DFT (r2SCAN) run on Ca₁₃Al₁₄(001) surface [C2/m, no. 12], top layer half a layer of Ca, then Al finished: mean specific surface energy = 0.89 J/m², mean tensile surface stress averaged over in-plane directions = 0.5 N/m
DFT (r2SCAN) run on Ti₂Ru₃As₂(011̄2) surface [R3m, no. 160], top layer Ru, then 2 Ti and, on the other side, top layer As, then As and 2 Ru finished: mean specific surface energy = 2.04 J/m², mean tensile surface stress averaged over in-plane directions = 0.7 N/m
DFT (r2SCAN) run on CaIrO₄(111̄) surface [P2₁, no. 4], top layer half a layer of O, then O, O, O and Ca and, on the other side, top layer half a layer of O, then O, O and O finished: mean specific surface energy = 0.82 J/m², mean tensile surface stress averaged over in-plane directions = 0.9 N/m
DFT (r2SCAN) run on Ca₃Y₃ScS₈(101̄1) surface [R3̄m, no. 166], top layer half a layer of S, then Ca₂YSc, 4 S and CaY₂ and, on the other side, top layer half a layer of S, then CaY₂, 4 S and Ca₂YSc finished: mean specific surface energy = 1.06 J/m², mean tensile surface stress averaged over in-plane directions = 0.6 N/m
DFT (r2SCAN) run on YScCu₂As₄(001) surface [P4mm, no. 99], top layer half a layer of As, then Sc and, on the other side, top layer half a layer of As, then Y finished: mean specific surface energy = 0.95 J/m², mean tensile surface stress averaged over in-plane directions = 0.6 N/m
DFT (r2SCAN) run on Ti₃WIr₂(110) surface [Cmmm, no. 65], top layer half a layer of Ir, then Ti and W and, on the other side, top layer half a layer of Ir, then Ti and Ir finished: mean specific surface energy = 2.90 J/m², mean tensile surface stress averaged over in-plane directions = 3.0 N/m
DFT (r2SCAN) run on LaCo₃Ga₂(101̄0) surface [P6/mmm, no. 191], top layer 2 Co, then 2 Ga and, on the other side, top layer LaCoGa₂, then 2 Co finished: mean specific surface energy = 1.47 J/m², mean tensile surface stress averaged over in-plane directions = 0.6 N/m
DFT (r2SCAN) run on Ca3ScAl8 [R3m], (10-11) surface, ending in half a plane of Al over Ca, 3 Al, Ca, Al and Sc and, on the other side, ending in half a plane of Al over Ca, 3 Al and Sc finished: mean specific surface energy = 1.04 J/m², mean tensile surface stress averaged over in-plane directions = 1.0 N/m
DFT (r2SCAN) run on Sr3Fe2RuO9 [P-3m1], (01-12) surface, ending in half a plane of O over SrFeO, 2 O and SrFeO and, on the other side, ending in half a plane of O over SrRuO finished: mean specific surface energy = 1.12 J/m², mean tensile surface stress averaged over in-plane directions = 1.4 N/m
DFT (r2SCAN) run on Sc2AsSe [R-3m], (10-11) surface, ending in Se over Sc and, on the other side, ending in Sc over As finished: mean specific surface energy = 1.19 J/m², mean tensile surface stress averaged over in-plane directions = 1.0 N/m
DFT (r2SCAN) run on CdGa₄As₄S(011̄20) surface [R3m, no. 160], top layer S, then CdGa₄As₄ and, on the other side, top layer CdGa₄As₄, then S finished: mean specific surface energy = 0.67 J/m², mean tensile surface stress averaged over in-plane directions = 0.4 N/m
r2SCAN+rVV10 run on ordered Mg₀.₅Cd₀.₅Te(001) surface [I4̄2d, no. 122], top layer Mg (out of MgCd), then 2 Te and, on the other side, top layer Cd (out of MgCd), then 2 Te finished: mean specific surface energy = 0.54 J/m², occupied surface-state energy relative to the VBM = 0.59 eV, mean tensile surface stress averaged over in-plane directions = -0.2 N/m
DFT (r2SCAN) run on Sr2LaPt [P4/nmm], (001) surface, ending in Sr over Pt and, on the other side, ending in Sr over Sr, Sr and Pt finished: mean specific surface energy = 0.39 J/m², mean tensile surface stress averaged over in-plane directions = 0.2 N/m
r2SCAN+U run on Ni₂InSbO₆(112̄0) surface [R3, no. 146], top layer O, then O and O and, on the other side, top layer O, then O, O and Ni₂InSb finished: mean specific surface energy = 1.76 J/m², occupied surface-state energy relative to the VBM = 1.14 eV, bulk CBM minus lowest unoccupied surface-state energy = 0.26 eV, mean tensile surface stress averaged over in-plane directions = 1.4 N/m
DFT (r2SCAN) run on Zn2GeSiAs4 [I-4], (101) surface, ending in Zn over As and Ge and, on the other side, ending in As over Zn finished: mean specific surface energy = 0.91 J/m², mean tensile surface stress averaged over in-plane directions = 1.3 N/m
DFT (r2SCAN) run on ordered Zr₁.₅Ti₀.₅Bi(101) surface [Immm, no. 71], top layer half a layer of Zr, then Ti and, on the other side, top layer half a layer of Zr, then Bi finished: mean specific surface energy = 1.40 J/m², mean tensile surface stress averaged over in-plane directions = 0.4 N/m
DFT (r2SCAN) run on GdMg3 [Fm-3m], (100) surface, ending in 2 Mg over GdMg and, on the other side, ending in GdMg over 2 Mg finished: mean specific surface energy = 0.98 J/m², mean tensile surface stress averaged over in-plane directions = 1.5 N/m
r2SCAN+U run on indium manganite(213̄0) surface [P6₃cm, no. 185], top layer half a layer of O, then 0.5 Mn (out of MnInO), half a layer of O, Mn₀.₅InO₂ (out of MnInO₃) and MnInO₃ and, on the other side, top layer Mn₀.₅O (out of MnInO₃), then half a layer of O, Mn₀.₅InO (out of MnInO), half a layer of O and MnInO₃ finished: mean specific surface energy = 1.05 J/m², occupied surface-state energy relative to the VBM = 0.20 eV, mean tensile surface stress averaged over in-plane directions = 0.9 N/m
DFT (r2SCAN) run on Ti3SnC [Cmcm], (001) surface, ending in Ti over C and, on the other side, ending in TiSn over Ti finished: mean specific surface energy = 2.01 J/m², mean tensile surface stress averaged over in-plane directions = 3.0 N/m
DFT (r2SCAN) run on Sc₃AgN(001) surface [I4/mcm, no. 140], top layer Sc₂N, then ScAg and, on the other side, top layer ScAg, then Sc₂N finished: mean specific surface energy = 1.42 J/m², mean tensile surface stress averaged over in-plane directions = 0.9 N/m
DFT (r2SCAN) run on TiTa2AlC2 [P63/mmc], (10-11) surface, ending in Al (out of AlC) over Ta, Ta, C (out of AlC), Ti, C, AlC and Ta and, on the other side, ending in Ta over C, Al (out of AlC), Ta, Ti, Ta, C (out of AlC) and C finished: mean specific surface energy = 2.48 J/m², mean tensile surface stress averaged over in-plane directions = 2.3 N/m
DFT (r2SCAN) run on TiCrP(0001) surface [P6̄2m, no. 189], top layer Cr₃P₂, then Ti₃P and, on the other side, top layer Ti₃P, then Cr₃P₂ finished: mean specific surface energy = 2.14 J/m², mean tensile surface stress averaged over in-plane directions = 2.0 N/m
DFT (r2SCAN) run on WCo₇(101̄1) surface [P6̄m2, no. 187], top layer 2 Co, then 2 Co and WCo and, on the other side, top layer 2 Co, then WCo finished: mean specific surface energy = 2.82 J/m², mean tensile surface stress averaged over in-plane directions = 2.1 N/m
DFT (r2SCAN) run on MnFeGe [P-3m1], (0001) surface, ending in Ge over Fe and, on the other side, ending in Mn over Ge finished: mean specific surface energy = 1.20 J/m², mean tensile surface stress averaged over in-plane directions = 1.2 N/m